{"formula": "BaRhF5", "sg": "No. 15", "xc": "HSE", "calculated band gap [eV]": 2.87}